Calculated properties

Compound & Symmetry & Functional & N(E) within ~0.2 eV of E_F [states/eV per atom] & avg. Fermi velocity v_F [10⁵ m/s] \\
\hline
Zr2CN & R-3m & r²SCAN & 0.244 & 8.558 \\